Within r2SCAN, La6IrO12 in R-3 is found to have an EFG Vzz (La) of -19.7 ×10²¹ V/m², a quadrupole asymmetry parameter for lanthanum of 0.56, a magnitude of CQ(La) of 98.2 MHz and a frequency of the uppermost La NQR line of 20.4 MHz. La₄AsP₂N in Cmcm was studied in r²SCAN+rVV10, where its EFG Vzz (N) equals 0.76 ×10²¹ V/m², its quadrupole asymmetry parameter for nitrogen equals 0.54, its magnitude of CQ(N) equals 0.375 MHz and its frequency of the uppermost N NQR line equals 0.331 MHz.